Simulation summary

Within r2SCAN, an O atom (bonded to 3 In; 2.76 Å from the defect) at interstitial H (charge -1; as H on metal; nearest metals Ga at 1.6 Å, Ga at 2.6 Å, In at 2.7 Å, Zn at 2.9 Å and Ga at 3.0 Å) in amorphous-phase InGaZnO4 (remark: such values missed their lab check; a learned potential made the glass; usually not the lowest form at this charge) is found to have a ¹⁷O C_Q of 4.71 MHz and an electric-field-gradient (EFG) asymmetry η of 0.52.